YbGaSiH (P3m1) by r2SCAN meta-GGA → net magnetization 0.00 Bohr magnetons per atom
SrLa4Y5 (P-6m2) by DFT (PBE) → net magnetization 0.00 Bohr magnetons per atom
Ni3Ga4 (P4/mmm) by DFT (PBE) → net magnetization 0.00 Bohr magnetons per atom
CsSb4O6I (P6/mmm) by HSE06+D3 → net magnetization 0.00 Bohr magnetons per atom
Rb3Pb2F11 (I4/mmm) by r2SCAN meta-GGA → net magnetization 0.00 Bohr magnetons per atom
Bi2(SO4)3 (R-3) by r2SCAN meta-GGA → net magnetization 0.00 Bohr magnetons per atom
TlInCl6 (C2/m) by r²SCAN+rVV10 → net magnetization 0.00 Bohr magnetons per atom
LaCu2Ge2 (I4/mmm) by r²SCAN+rVV10 → net magnetization 0.00 Bohr magnetons per atom
Li2TiCl6 (C2/m) by vdW-DF-cx → net magnetization 0.00 Bohr magnetons per atom
SrAl2Te4 (I422) by r²SCAN+rVV10 → net magnetization 0.00 Bohr magnetons per atom
BaRh (Pm-3m) by DFT (PBE) → net magnetization 0.00 Bohr magnetons per atom
GaRhCl6 (Fdd2) by r2SCAN meta-GGA → net magnetization 0.00 Bohr magnetons per atom